First-principles data

According to HSE06, Hf on Si's site next to interstitial O in α-quartz SiO2 (P3221) (charge -1, spin 1/2, about C1 symmetry, nucleus: Si with 4 O at 1.59 to 1.63 Å, 2.96 Å from the atom with the most spin) (remark: the isotropic part lacks core polarization) has an isotropic ²⁹Si hyperfine coupling a of 1.24 MHz and an axial ²⁹Si hyperfine coupling b (A∥ = a + 2b) of -0.42 MHz. At the r2SCAN+rVV10 level, the removal of one surface atom as H2O(g) on initially bare a-InGaZnO4 with 12.0 HCl adsorbed per nm² (1.16 nm² surface cell) (remark: not checked against measurements; a rebuilt layer, which a real surface needn't reach; an upper bound; one patch of a glass that a learned potential made) shows a removal energy (at the easiest site found, with any ligands taken from the surface) of 1.50 eV.